Computed values

[G0W0 from r2SCAN] LiLuSeTe in P-3m1, start: r²SCAN: lowest direct E_g^QP (G0W0 from r2SCAN) = 2.87 eV, G₀W₀/r²SCAN gap difference E_g(direct) − E_g(fundamental) = 1.09 eV
[DFT-r2SCAN] BaTcSbF in P4/nmm (remark: the magnetic order is undecided): net magnetic moment μ = 0.25 μB per atom
[DFT-r2SCAN] MgMnO6Tl2 in R-3: average volume per atom = 11.2 Å^3/atom
[DFT-r2SCAN] Ge2Nb3Ni4Sb2 in Pmm2: average volume per atom = 17.6 Å^3/atom
[r2SCAN+U+rVV10] Cr2B2O5 in P-1: formation enthalpy = -2.25 eV atom⁻¹
[DFT-r2SCAN] O3Sm2 in R-3: ρ = 6.84 g cm⁻³, energy relative to the most stable decomposition products = 113 meV atom⁻¹ [experiment: O3Sm2 (phase not stated): density = 7.2 g/cm³ (X-ray density)]
[HSEsol] CuTe3TlZr in Cmcm: net magnetic moment μ = 0.00 μB per atom
[DFT-r2SCAN] Be2C2W in P6_3/mmc: ρ = 9.26 g cm⁻³, energy relative to the most stable decomposition products = 11 meV atom⁻¹, cohesive energy E_c = 6.39 eV atom⁻¹, DOS at E_F = 0.06 per eV per atom
[r2SCAN+rVV10] BaSe3Si in C2/m: ρ = 4.44 g cm⁻³, energy relative to the most stable decomposition products = 29 meV atom⁻¹, cohesive energy E_c = 4.35 eV atom⁻¹
[DFT-PBE] Ge2HoRu2 in I4/mmm: modulus of elasticity in shear = 57 GPa, Young modulus = 150 GPa
[PBEsol, harmonic] filled skutterudite LaOs4Sb12, element: La: lowest Γ-point optical phonon frequency (PBEsol, negative if imaginary) = 39 cm^-1, PBEsol wavenumber of the highest mode at q = 0 with no LO-TO correction = 213 cm^-1, PBEsol-calculated frequency of the lowest-lying cell-doubling phonon (negative for an unstable mode) = 34 cm^-1, PBEsol minimum phonon frequency ω_min (negative if imaginary, otherwise set to 0) = 0 cm^-1, ω_max (PBEsol phonons) = 222 cm^-1, PBEsol mean phonon frequency ⟨ω⟩ = 136 cm^-1
[r2SCAN+rVV10] Zr2TiI6 in P21/m: average volume per atom = 32.2 Å^3/atom
[DFT-r2SCAN] B2RuTa2 in P4/mbm: net magnetic moment μ = 0.00 μB per atom
[r2SCAN+rVV10] KCu2ClF5 in Ima2: average volume per atom = 15.6 Å^3/atom
[r2SCAN+D4] ClH3O2P in P1: net magnetic moment μ = 0.00 μB per atom
[DFT-r2SCAN] CsF6LuPb in P3m1: ρ = 6.66 g cm⁻³, cohesive energy E_c = 4.84 eV atom⁻¹
[r2SCAN+rVV10] KSi2O4Cl in R-3m: average volume per atom = 20.0 Å^3/atom
[DFT-r2SCAN] O7TiV2 in P6_3/mmc: formation enthalpy = -2.75 eV atom⁻¹
[DFT-r2SCAN] CdF4Na2 in P2_1/c: net magnetic moment μ = 0.00 μB per atom
[r2SCAN+U+rVV10] CrO(OH) in P212121: largest atomic magnetic moment = 2.42 Bohr magnetons, magnetic polarization J = 0.00 T, magnetic energy difference ΔE = E_other − E_FM (lowest-energy other order) = -4.5 meV per magnetic atom
[DFT-r2SCAN] PtSiTa in P-62m: average volume per atom = 15.1 Å^3/atom
[DFT-r2SCAN] ScNbNiC3 in P4/nmm: ρ = 6.18 g cm⁻³, cohesive energy E_c = 6.78 eV atom⁻¹, DOS at E_F = 0.33 per eV per atom
[DFT-r2SCAN] MnOs3 in Pmma: average volume per atom = 13.7 Å^3/atom
[r2SCAN+rVV10] MgV2O5 in Cmcm: largest atomic magnetic moment = 0.68 Bohr magnetons, magnetic polarization J = 0.00 T, magnetic energy difference ΔE = E_other − E_FM (lowest-energy other order) = -4 meV per magnetic atom